Zr5Zn4 (I4/mmm), (105)-oriented surface by DFT-r2SCAN → surface energy γ 1.91 J m-2
NiAs-type MgS, (10-12)-oriented surface by DFT-r2SCAN → surface energy γ 0.80 J m-2
VNiPt2 (Pmmn), (001)-oriented surface, NM calculation by DFT-r2SCAN → surface energy γ 1.99 J m-2
Zn2Ti3O8 (P-1), (001)-oriented surface by DFT-r2SCAN → surface energy γ 0.58 J m-2
HgIn2Te2 (P2_1/m), (013)-oriented surface by r²SCAN+rVV10 (remark: perhaps lowered by a distortion) → surface energy γ 0.36 J m-2
KLa2Sc2Ru2As2O5 (I4/mmm), (103)-oriented surface by DFT-r2SCAN → surface energy γ 1.24 J m-2
SmAc3Be4O10 (P1), (112)-oriented surface by DFT-r2SCAN → surface energy γ 1.28 J m-2
Ga3OCl5 (P2_1/c), (100)-oriented surface by r²SCAN+rVV10 → surface energy γ 0.14 J m-2